First-principles data

Formula; Symmetry; System; Method; Result
trigonal Ge1 Si1 Sn1; P3̄m1; -; r2SCAN; "lattice constant a 4.130 Å; lattice constant c 10.40 Å; density 4.742 g/cm³; mean distance to the nearest neighbour 2.498 Å"
Mg2Cd6S5Se3; P3m1; -; rMS-RPBEl; calculated band gap 1.32 eV
orthorhombic Pd7 Pt1; Cmmm; +3% uniaxial strain along [001]; LDA; density of states within about 0.2 eV of the Fermi level 2.149 states/eV per atom
hexagonal As1 Ga1 H1 Na1; P6₃mc; -; r2SCAN; formation energy -0.46 eV per atom
tetragonal Be1 Mg3 S4; I4̄2m; on the lattice of BeCd3S4; HSE03; calculated band gap 4.07 eV
Al4NP2As; Pm; -; GAM; calculated band gap 0.15 eV
cubic antiperovskite Sr₃SnO; -; -1% biaxial strain in the (001) plane; LDA; "energy relative to the unstrained cell 1.928 meV/atom; mean in-plane stress, positive in tension -1.269 GPa"
monoclinic As2 Bi1 Sb3 Y6; C2/m; -1% biaxial strain in the (001) plane; r2SCAN; "density of states within about 0.4 eV of the Fermi level 0.117 states/eV per atom; energy relative to the unstrained cell 2.392 meV/atom; mean in-plane stress, positive in tension -1.322 GPa"
orthorhombic S1 Se2 Te3 Zn6; Aem2; -; r2SCAN; "hole mass (harmonic mean over directions) 0.264 m_e; energy relative to the Pmm2 order -0.997 meV/atom"
orthorhombic Al1 B4 Fe3; Pmmm; -; PBEsol; volume 8.2 Å³ per atom
orthorhombic Ag3 Co2 In1 Ru4; Amm2; on the lattice of Co2InAg3Cu4; r²SCAN+rVV10; "density of states within about 0.2 eV of the Fermi level 0.924 states/eV per atom; spin polarisation near the Fermi level 3.03 %; largest spin moment on one atom 2.110 μB"
tetragonal Co2 Ru3; I4/mmm; -1.2% uniaxial strain along [001]; PBEsol; "energy relative to the unstrained cell 1.609 meV/atom; uniaxial stress, positive in tension -3.193 GPa"